* OH-covered wurtzite CoO(0001) (5.7 bridging OH/nm²) as a model for the native oxide on Co, reaction [C2H3O2]* + HfCl4 → Cl* + [C2H3O2]HfCl3* at a full inhibitor layer of acetic acid (bound by AcOH + OH* → C2H3O2* + H2O; 5.7 per nm²), less one molecule per cell,, 1.40 nm² supercell: rev-vdW-DF2//r2SCAN+rVV10 (remark: not checked against measurements; other bonds change too; this method nearly closes the oxide's gap) E(adsorbed products) − E(separated reactants) -1.21 eV